Simulation summary

ordered Hg0.25Zn3.75Ga0.5Al0.5S4Cl3 (P-4)
functional: r2SCAN+rVV10
elastic shear modulus: 19 GPa
Young's modulus E: 47 GPa